{"formula": "gaseous SiMe3Cl⁺", "case": "doublet, cation of: chlorotrimethylsilane", "xc": "ωB97X-D3(BJ)", "highest Hirshfeld spin population on one methyl ligand": 0.65, "Hirshfeld spin population on the Cl atom": 0.09}
{"formula": "planar-constrained hexagonal h-AlN with 33.3% of the cations replaced by Zn and 16.7% by Ta", "case": "stress-free, one quasi-random Al24Zn16Ta8N48 cell", "xc": "DFT-PBEsol", "remark": "not checked against measurements", "lattice constant a [Å]": 3.383, "lattice constant c [Å]": 4.398}
{"formula": "an isolated pair of neutral Ar and La atoms", "case": "lowest electronic state found, relative to the separate atoms", "xc": "scalar-relativistic PBE0", "remark": "not checked against measurements", "interaction energy (3.25 Å apart) [eV]": 0.084, "interaction energy (3.5 Å apart) [eV]": 0.051}
{"formula": "H⁻ formation from gaseous GeHF by electron-induced ion-pair dissociation, leaving GeF⁺", "xc": "CCSD(T)//ωB97X-D3(BJ)", "remark": "not checked against measurements", "thermochemical threshold energy at 0 K [eV]": 9.62}
{"formula": "gas-phase ion-pair formation e⁻ + Sn(OH)(Me-amd) → Sn(OH)⁺ + Me-amd⁻ + e⁻", "case": "Me-amd: N,N'-dimethylacetamidinato", "xc": "r²SCAN-D4//ωB97X-D3(BJ)", "remark": "not checked against measurements", "thermochemical threshold energy at 0 K [eV]": 8.58}
{"formula": "baddeleyite-type hafnium oxide", "case": "hafnium-site tungsten, net spin 2 μB at charge 0 and 3 μB at charge -1", "xc": "hybrid DFT (HSE06)", "remark": "the host also self-traps holes; such values missed their lab check", "emission width at 0 K (hole capture at charge -1) [eV]": 0.50}
{"formula": "gaseous HfCl4(NCMe)", "case": "name: (acetonitrile)tetrachlorohafnium", "xc": "binary-encounter-Bethe (BEB) theory on Hartree-Fock orbitals with an ωB97M-V threshold", "remark": "not checked against measurements; Hartree-Fock's electronic state may differ from DFT's", "total electron-impact ionization cross section at 12 eV [Å²]": 0.319, "total electron-impact ionization cross section at 15 eV [Å²]": 2.64, "total electron-impact ionization cross section at 20 eV [Å²]": 7.84, "total electron-impact ionization cross section at 30 eV [Å²]": 14.9, "total electron-impact ionization cross section at 50 eV [Å²]": 20.6, "total electron-impact ionization cross section at 70 eV [Å²]": 21.8}
{"formula": "amorphous InGaZnO4", "case": "O atom (neighbours Zn at 1.85 Å (which has 3 O), Zn at 1.97 Å (5 O), In at 2.09 Å (5 O); 2.97 Å from the defect) at an O vacancy (charge +2; the missing O was bonded to 2 In, 1 Ga and 1 Zn; nearest metals Zn at 2.5 Å, In at 2.5 Å, Ga at 2.7 Å, In at 2.8 Å and Zn at 3.1 Å)", "xc": "r²SCAN with a full core hole", "remark": "such values missed their lab check; a learned potential made the glass", "shift of the onset of the O K-edge absorption (relative to the same atom without the defect) [eV]": -0.08, "shift of the centroid of the O K-edge absorption (relative to the same atom without the defect) [eV]": 0.06}
{"formula": "OH adsorbed on amorphous SiO2 with 4.1 F per nm²", "case": "coverage 0.69 per nm², intact", "xc": "RPBE-D3//r²SCAN+rVV10", "remark": "not checked against measurements; one small patch, and a learned potential made the glass; the surface is metastable, as it has a lower form", "adsorption energy (negative if bound) [eV]": -0.33}
{"formula": "Si(OH)3-SiH3 + HO2⁻ reaction in water (Si–Si bond oxidation, silicon cluster model)", "case": "no further explicit waters, etchant at 1 mol/L, multistep oxidation", "xc": "LC-ωPBE-D3(BJ)/SMD//B3LYP-D4", "remark": "this method missed its lab check; with so few waters the separated reactants lie too high, so the etchant seems too reactive", "Gibbs energy of the reactant complex relative to the separated reactants (25 °C) [kJ/mol]": -28.1, "Gibbs energy of the first transition state relative to the separated reactants (Si-O forms and H transfer, 25 °C) [kJ/mol]": 7.0, "Gibbs energy of the intermediate relative to the separated reactants (adduct, 25 °C) [kJ/mol]": -24.1, "Gibbs energy of the second transition state relative to the separated reactants (Si-O forms, Si-Si breaks, O-O breaks and H transfer, 25 °C) [kJ/mol]": 16.2, "Gibbs energy of the product complex relative to the separated reactants (25 °C) [kJ/mol]": -561.7}
{"formula": "amorphous In2O3", "case": "O atom (bonded to 3 In; 3.83 Å from the defect) (the lower in coupling of 2 such) at an O vacancy (charge +2; the missing O was bonded to 3 In; nearest metals In at 2.4 Å, In at 2.6 Å, In at 2.8 Å, In at 3.8 Å and In at 3.9 Å)", "xc": "HSE06 on r²SCAN geometries", "remark": "such values missed their lab check; a learned potential made the glass", "quadrupole coupling C_Q of ¹⁷O [MHz]": 3.46}
{"formula": "CHNH on Si/Ti-terminated Ti5Si3(0001)", "xc": "optB88-vdW//rev-vdW-DF2", "remark": "the same calculation in rev-vdW-DF2 missed its lab check; the program warned about an electronic state", "formation energy (against CH4(g), NH3(g) and H2(g)) [eV]": -0.58}
{"formula": "F-terminated amorphous Al2O3 (7.2 F nm⁻²)", "case": "surface Al atom (bonded to 3 O and F, and to F of the adsorbate; 3.2 Å below the adsorbate-free surface's top heavy atom) beside reacted XeF2 (split into Xe (with no bond to the surface) and 2 × F (on Al)), coverage 0.90 per nm²", "xc": "r²SCAN+rVV10", "remark": "one small patch, and a learned potential made the glass; the surface is metastable, as it has a lower form; other products may be lower", "shortest bond length Al-O [Å]": 1.71, "longest bond length Al-O [Å]": 1.86, "bond length Al-F [Å]": 1.75, "bond length Al-F (to the adsorbate) [Å]": 1.78}
{"formula": "In-Ga-Zn oxide (amorphous, 1:4:1 metal atomic ratio)", "case": "O atom (bonded to 2 In and 2 Ga; 3.42 Å from the defect) at an O vacancy (charge 0; the missing O was bonded to 1 In and 2 Ga; nearest metals Ga at 1.6 Å, Ga at 1.7 Å, In at 2.0 Å, Ga at 3.0 Å and Ga at 3.3 Å)", "xc": "LAK on r²SCAN geometries", "remark": "such values missed their lab check; a learned potential made the glass; the sign means little, as η is near 1", "quadrupole coupling C_Q of ¹⁷O [MHz]": -2.23}
{"formula": "reaction Ti(N(CH3)2)2* → Ti(CH3NCH2)(N(CH3)2)* + H* on Si/Ti-terminated C54-TiSi2(131) (axes a < b < c)", "xc": "harmonic transition-state theory on rev-vdW-DF2", "remark": "this method missed its lab check on barriers", "log10 of the forward rate constant in s⁻¹ (200 °C)": 8.2, "log10 of the forward rate constant in s⁻¹ (300 °C)": 8.8, "log10 of the forward rate constant in s⁻¹ (400 °C)": 9.3, "log10 of the backward rate constant in s⁻¹ (300 °C, per site at unit coverages)": 9.2}
{"formula": "HfZrO4", "sg": "Pc", "case": "Al on Hf's site, polar orthorhombic phase, Hf and Zr in alternate (001) planes, charge 0, spin 1/2, about C1 symmetry", "xc": "DD-PBE0 on HSE06 geometries", "remark": "a lower, rearranged state exists", "net spin on all the Al atoms [electrons]": -0.01, "net spin on all the Hf atoms [electrons]": -0.01, "net spin on all the O atoms [electrons]": 1.03, "net spin on all the Zr atoms [electrons]": -0.01}